Simulation summary

transition-state theory on r²SCAN+rVV10 predicts that MoOF4 adsorbed on a full inhibitor layer of bis(dimethylamino)dimethylsilane (bound by SiMe2(NMe2)2 → SiC4H12N* + C2H6N*; 1.3 per nm²) on clean tungsten (110) surface (1.48 nm² supercell) (remark: not checked against measurements; with estimated vibrations) has an Ea(molecular desorption, 400 °C) in the Arrhenius rate law of 1.62 eV, a log10 of the desorption prefactor of the molecularly adsorbed species in s⁻¹ at 400 °C of 17.7, a common logarithm of k_des in s⁻¹ for the molecularly adsorbed species leaving intact at 250 °C of 2.0, a common logarithm of k_des in s⁻¹ for the molecularly adsorbed species leaving intact at 400 °C of 5.6 and a common logarithm of k_des in s⁻¹ for the molecularly adsorbed species leaving intact at 550 °C of 7.7.